First-principles data

compound, space group, functional, result
Ni₈SnAs₂ (nickel tin arsenide), P1̄, DFT (r2SCAN), minimum nickel–arsenic bond distance d_min 2.27 angstrom; minimum nickel–tin bond distance d_min 2.50 angstrom
YbOsO₃ (ytterbium osmium oxide), Cmcm, DFT (r2SCAN), minimum osmium–oxygen bond distance d_min 1.99 angstrom; minimum ytterbium–oxygen bond distance d_min 2.31 angstrom
Ba₂BiCa₂SSb, I4mm, r2SCAN+rVV10, minimum calcium–sulfur bond distance d_min 2.62 angstrom; minimum barium–sulfur bond distance d_min 3.13 angstrom; minimum calcium–antimony bond distance d_min 3.45 angstrom; minimum calcium–bismuth bond distance d_min 3.51 angstrom
C₁₉H₁₆ClNO₃, P2₁, r2SCAN+rVV10, minimum carbon–hydrogen bond distance d_min 1.08 angstrom; minimum carbon–oxygen bond distance d_min 1.22 angstrom; minimum oxygen–nitrogen bond distance d_min 1.23 angstrom; nearest-neighbour C–C distance 1.35 angstrom; minimum carbon–chlorine bond distance d_min 1.74 angstrom
Zr3Sn2S8, C2/m, r2SCAN+rVV10, minimum zirconium–sulfur bond distance d_min 2.50 angstrom; minimum tin–sulfur bond distance d_min 2.74 angstrom
Hf6RhTe2, P-62m, DFT (r2SCAN), minimum hafnium–rhodium bond distance d_min 2.63 angstrom; minimum hafnium–tellurium bond distance d_min 2.97 angstrom
Na2ReF7, C2/c, DFT (r2SCAN), minimum rhenium–fluorine bond distance d_min 1.94 angstrom; minimum sodium–fluorine bond distance d_min 2.32 angstrom
La₃Mg₃Au₂In intermetallic, P6̄2m, DFT (r2SCAN), minimum magnesium–indium bond distance d_min 2.96 angstrom; minimum magnesium–gold bond distance d_min 2.97 angstrom; minimum lanthanum–gold bond distance d_min 3.24 angstrom
GaS₃Te₄Y₈, R3̄m, r2SCAN+rVV10, minimum yttrium–sulfur bond distance d_min 2.77 angstrom; minimum yttrium–gallium bond distance d_min 2.80 angstrom; minimum yttrium–tellurium bond distance d_min 3.10 angstrom
WPd₄Au intermetallic, Pmmm, DFT (r2SCAN), nearest-neighbour Pd–Pd distance 2.64 angstrom; minimum tungsten–palladium bond distance d_min 2.65 angstrom; nearest-neighbour Au–Au distance 2.78 angstrom
Ca₂ZrSe₄ (calcium zirconium selenide), Pbam, r2SCAN+rVV10, minimum zirconium–selenium bond distance d_min 2.66 angstrom; minimum calcium–selenium bond distance d_min 2.90 angstrom
YScAuIn intermetallic, F4̄3m, DFT (r2SCAN), minimum scandium–gold bond distance d_min 3.10 angstrom; minimum yttrium–gold bond distance d_min 3.10 angstrom; minimum yttrium–indium bond distance d_min 3.10 angstrom